[TM] trigonal Zr3Ir2RhAl3 (No. 157), Al_Ir⁰ defect, 27 atoms per supercell, pure elements as reference (remark: doubtful: it includes the strain energy of another functional's geometry): E_f = 1.05 eV
[HSE06] tetragonal Pt5Au4 (No. 139), V_Au⁰ defect, 27-atom cell, Pt-rich growth conditions (remark: doubtful: it includes the strain energy of another functional's geometry): E_f = 1.21 eV